First-principles data

When a surface W atom (bonded to 10 W, and to S of the adsorbate; level with the adsorbate-free surface's top heavy atom; one of 4 alike) beside reacted COS (split into CO (on W) and S (on W)) on bare W(110) (coverage 0.88 per nm²) is calculated with RPBE ΔSCF on r2SCAN+rVV10 geometries (remark: its lab check passed, but had no case like this; other products may be lower), the W 4f7/2 core-level binding energy (CLBE, Fermi-level reference, aligned to one measured peak) is 31.28 eV and the ΔEB(W 4f7/2) relative to the substrate line is -0.12 eV.